In-Ga-Zn oxide (amorphous, 5:1:3 metal atomic ratio), In atom (bonded to 5 O at 2.07 to 2.15 Å), non-defective cell, melt-quench realization 5 / LAK on r2SCAN geometries (remark: such values missed their lab check, which had only other elements; a learned potential made the glass) / quadrupole coupling C_Q of ¹¹⁵In: 199 MHz
short-circuited Ir(111)/wurtzite Al0.86B0.14N(0001)/Ir(111) capacitor, 8 cation layers thick, ordered alloy with minority cations in zigzag chains, fcc Ir strained to match the film, abrupt interfaces, single domain / LDA on r2SCAN+rVV10 geometries (remark: not checked against measurements) / out-of-plane electric field in the film (negative if it opposes the polarization): -3.7 MV/cm
rhodium aluminide in Pm-3m, Pt diffusion by exchange with a vacancy, occupying the Rh lattice site, associated with a missing Rh atom / r2SCAN meta-GGA (remark: this method missed its lab check; an upper bound) / activation energy of diffusion at a fixed vacancy concentration: 3.40 eV
amorphous In-Ga oxide (In:Ga = 1:5), Ga atom (bonded to 4 O; 3.12 Å from the defect) at an O vacancy with two H 4.2 and 7.2 Å away (charge +2; as one H on metal and a hydroxyl; the missing O was bonded to 3 Ga; the metals nearest to the vacant site are Ga at 1.9 Å, Ga at 2.2 Å, Ga at 2.3 Å, Ga at 3.0 Å and Ga at 3.0 Å) / r2SCAN meta-GGA (remark: not checked against measurements; a learned potential made the glass; without the cell's charged background, about 0.2 eV higher per unit of positive charge; with the core hole its sign may differ) / initial-state Ga 1s binding-energy shift (relative to its element's mean in the defect-free film): -0.16 eV / initial-state Ga 1s binding-energy shift (relative to the same atom without the defect): -0.05 eV
Mg_6 cluster on hydroxylated α-Al2O3(0001) with 15.3 bridging OH groups per nm², lowest-energy geometry found, no chemical reaction with the support / DFT (PBEsol) (remark: the same calculation in r2SCAN+rVV10 missed its lab check) / binding energy per atom against isolated adatoms (positive if bound): 0.38 eV / energy to detach one atom as an isolated adatom: 0.10 eV / energy per atom relative to the bulk metal: 0.92 eV / binding energy per atom against free atoms (positive if bound): 0.80 eV / energy to split into adsorbed clusters of 4 and 2 atoms: 0.52 eV / energy to split into adsorbed clusters of 3 and 3 atoms: 0.41 eV
amorphous Ga-Zn oxide (Ga:Zn = 5:1), Ga atom (bonded to 5 O; 3.61 Å from the defect) at interstitial H (charge -1; as a hydroxyl; nearest metals Ga at 2.5 Å, Zn at 2.5 Å, Ga at 2.6 Å, Ga at 2.7 Å and Ga at 2.9 Å) / HSE06 on r2SCAN geometries (remark: such values missed their lab check; a learned potential made the glass; metals trap two of the electrons) / quadrupole coupling C_Q of ⁷¹Ga: 18.2 MHz
β-Ga2O3 (C2/m) with Y on 1.67% of the Ga sites (6.3×10²⁰ cm⁻³), periodic array of neutral dopants, site beside 6 O, at the undoped r2SCAN lattice, no spin-orbit coupling / r2SCAN meta-GGA (remark: not checked against measurements) / band velocity relative to the undoped band's (corrected for the array's band folding, conduction band, at the level that one electron per dopant would reach): 0.99 / spectral weight kept by the unfolded band (conduction band, at the level that one electron per dopant would reach): 97 % / share of the band on Y (conduction band, at the level that one electron per dopant would reach): 0.3 % / share of the band on the replaced atom before doping (conduction band, at the level that one electron per dopant would reach): 0.9 %
aqueous cleavage of the Ge-Si bond of Ge(OH)2-Si on an edge of a ten-atom cage cut from silicon and capped with H, as on a (100) face, with Si elsewhere (a cluster model of SiGe) by HF, 1 M etchant, 3 more waters treated explicitly, associative channel / ωB97M-V/C-PCM//B3LYP-D4 (remark: this method missed its lab check; the change with temperature is unreliable; ωB97M-V's barriers for Ge and SiGe are far above those from measured etch rates) / log10 of the Eyring rate per bond in s⁻¹ (80 °C, 1 mol/L of etchant): -8.6
HF adsorbed on the Al-terminated Ni2Al3(10-11) surface / detailed balance with unit sticking on RPBE//rev-vdW-DF2 (remark: the same calculation in rev-vdW-DF2 missed its lab check on binding energies) / log10 of the desorption rate constant in s⁻¹ (200 °C): 13.1 / log10 of the desorption rate constant in s⁻¹ (300 °C): 13.3 / log10 of the desorption rate constant in s⁻¹ (400 °C): 13.4
monoclinic hafnium oxide in P21/c, complex of S on the O site and S on the O site (SO–SO), charge -1, spin 1/2, on the O site with 3 Hf at a mean 2.08 Å and the O site with 3 Hf at a mean 2.08 Å, about C1 symmetry, nucleus: Hf with 7 O at 2.07 to 2.29 Å, 3.09 Å from the atom with the most spin / HSE06 hybrid DFT / net spin on the atom (in its Voronoi cell): 0.198 electrons / net s spin on the atom (in its PAW sphere): 0.001 electrons / net p spin on the atom (in its PAW sphere): 0.003 electrons / net d spin on the atom (in its PAW sphere): 0.168 electrons
bare Rh(111), band of the symmetric Rh-F stretch of F bonded to three Rh (one mode per cell) at the reacting site before the step F* + H* → HF (earlier: HF dissociates at a bond to H), 1.0 nm² cell / r2SCAN+rVV10 / mean length of the stretching bonds: 2.223 Å / Cartesian force constant between the bond's two atoms (along the bond): 2.6 eV/Å²
prereactive complex in the gas-phase abstraction reaction of HfF4 with SiCl3 forming HfF3 and SiCl3F, S = 1/2 / PBE0-D3(BJ)//ωB97X-D3(BJ) (remark: not checked against measurements; strong spin-orbit coupling is left out) / enthalpy at 298 K relative to the separated reactants: -17.0 kJ/mol
dititanium nitride in P42/mnm, I diffusing interstitially, direction of maximum diffusivity [001], in I2 at 1 bar, extrapolated from infinite dilution, compound phases not considered / r2SCAN + harmonic transition-state theory (remark: not checked against measurements; the lowest interstitial has a host atom off its site, which may take a high barrier to reach; in the undisturbed crystal it would dissolve less, bind to vacancies more strongly and perhaps move faster; the small cell strains the interstitial, raising its energy; the small cell strains the saddle, raising its energy; one saddle of the network is mostly a move of host atoms, with an assumed prefactor; reaching this path from the most stable site may cost more) / log10 of the permeability in atoms/(m s) (100 °C): -83.6 / log10 of the permeability in atoms/(m s) (400 °C): -39.0 / log10 of the permeability in atoms/(m s) (800 °C): -18.3
vanadium nitride in P-6m2, Zr diffusion by exchange with a vacancy, occupying the V lattice site, associated with a missing V atom / optB86b-vdW on r2SCAN geometries (remark: not checked against measurements; a structure wasn't relaxed in its final electronic state; activation energies built on it missed their lab check) / migration barrier (within the (001) plane): 2.88 eV / upper bound on the migration barrier (in all three dimensions): 3.11 eV / top of the highest hop in which the guest moves (above the lowest guest-vacancy pair): 1.98 eV
As substituting for the Si of a Si dangling bond back-bonded to two N and one O, near the Si4O5N2/Si(001) interface, 1.9 Å into the a-Si4O5N2 from interface 1 / HSE06 hybrid DFT (remark: one site in one model; not checked against measurements) / passivation reaction energy (negative if exothermic) exchanging atoms with grey As and Si (Fermi level at mid-gap of Si): 1.87 eV
CHC* → CH* + C* on N/Ir(111) (N precoverage = 5.8 nm⁻²), supercell area of 1.03 nm² / RPBE//rev-vdW-DF2 (remark: not checked against measurements; the layer rearranges into a higher form than its reference, and a lower one may exist) / reaction energy (each species adsorbed separately): 0.15 eV
reaction Si2H6* + Br* → SiH3SiH2* + HBr* on Si-terminated NbSi2(10-12) precovered with 6.5 Br per nm², supercell area of 1.53 nm² / RPBE//rev-vdW-DF2 (remark: the barrier may be too high, as the path starts above the reactants' lowest state; the surface itself rearranges; the layer rearranges into a higher form than its reference, and a lower one may exist; it binds differently on the clean surface; the clean surface's value is doubtful) / energy of the transition state less that on the clean surface, both relative to the gas: 2.63 eV
In-Ga-Zn oxide (amorphous, 2:1:1 metal atomic ratio), O atom (bonded to 2 In and 2 Ga; to 1 In and 2 Ga without the defect; 2.59 Å from the defect) at an O vacancy with one H 2.3 Å away (charge -1; as H on metal; the missing O was bonded to 1 In and 2 Ga; the metals nearest to the vacant site are Ga at 1.7 Å, In at 1.7 Å, Ga at 2.2 Å, Zn at 3.2 Å and In at 3.2 Å) / r2SCAN meta-GGA (remark: not checked against measurements; a learned potential made the glass; it may ionize in a larger cell; metals trap two of the electrons, and in HSE06 such forms are almost never as stable as charge +1; without the cell's charged background, about 0.2 eV higher per unit of positive charge; with the core hole its sign may differ) / initial-state O 1s binding-energy shift (relative to its element's mean in the defect-free film): 0.05 eV / initial-state O 1s binding-energy shift (relative to the same atom without the defect): 0.15 eV
NH3* → NH2* + H* on Ru(0001) precovered with 9.8 CO/nm², supercell area of 1.02 nm² / optB88-vdW//rev-vdW-DF2 (remark: the same calculation in rev-vdW-DF2 missed its lab check on clean surfaces' barriers; any barrier to entering the layer is left out) / energy of the transition state relative to the gas-phase reactant: 0.06 eV
β-Ga2O3 in C2/m, Ag on Ga's site, charge -1, spin 1/2, on the Ga site with 6 O at a mean 2.00 Å, about C1 symmetry, nucleus: O with 2 Ga at 1.81 to 1.90 Å and 1 Ag at 2.15 Å, 2.15 Å from the atom with the most spin / r2SCAN on HSE06 geometries / quadrupole coupling eQVzz/h of ¹⁷O: 4.63 MHz / net spin on the atom (in its Voronoi cell): 0.128 electrons
amorphous In-Ga-Zn oxide (In:Ga:Zn = 1:2:1), O atom (bonded to 2 Ga and 1 Zn; 2.55 Å from the defect) at an O vacancy holding two H (charge 0; as two H on metals; the missing O was bonded to 2 Ga and 1 Zn; nearest metals Zn at 1.7 Å, Ga at 1.9 Å, Ga at 2.1 Å, Ga at 3.1 Å and Zn at 3.3 Å) / r2SCAN meta-GGA (remark: not checked against measurements; a learned potential made the glass; with the core hole its sign may differ) / initial-state O 1s binding-energy shift (relative to its element's mean in the defect-free film): 0.15 eV / initial-state O 1s binding-energy shift (relative to the same atom without the defect): 0.27 eV
gaseous VCl4, name: vanadium tetrachloride / G0W0@ωB97X-D3(BJ)//ωB97X-D3(BJ) (remark: not checked against measurements) / binding energy of occupied level 1 (counted from the highest, with levels of like energy grouped): 9.9 eV / binding energy of occupied level 2 (counted from the highest, with levels of like energy grouped): 11.9 eV / binding energy of occupied level 3 (counted from the highest, with levels of like energy grouped): 13.1 eV / binding energy of occupied level 4 (counted from the highest, with levels of like energy grouped): 13.2 eV / binding energy of occupied level 5 (counted from the highest, with levels of like energy grouped): 13.5 eV / binding energy of occupied level 6 (counted from the highest, with levels of like energy grouped): 13.7 eV
the reaction SiH2I2* → SiHI2* + H* on Si-terminated CoSi2(111) precovered with 3.4 (EtCp) per nm², 1.49 nm² cell / harmonic transition-state theory on rev-vdW-DF2 (remark: this method missed its lab check on clean surfaces' barriers; the layer has a lower arrangement that the search missed; the barrier may be too low, as DFT didn't follow the whole path) / log10 of the forward rate constant in s⁻¹ (200 °C): -4.2 / log10 of the forward rate constant in s⁻¹ (300 °C): -1.2 / log10 of the forward rate constant in s⁻¹ (400 °C): 0.9 / log10 of the reaction probability per collision from the gas (300 °C, if the layer doesn't block it): -14.4
uncovered (110) face of tantalum, O atom (bonded to 3 Ta of the surface) of reacted OH (split into O (on Ta) and H (on Ta)), surface coverage 0.81 nm⁻² / r2SCAN ΔSCF on r2SCAN+rVV10 geometries (remark: not checked against measurements; other products may be lower) / core-level O 1s binding-energy shift (relative to O bonded to 2 H in gaseous H2O, after adding the adsorbate-free surface's work function): -4.48 eV / initial-state part of the O 1s shift (relative to O bonded to 2 H in gaseous H2O, after adding the adsorbate-free surface's work function): 1.35 eV / final-state (screening) part of the O 1s shift (relative to O bonded to 2 H in gaseous H2O, after adding the adsorbate-free surface's work function): -5.83 eV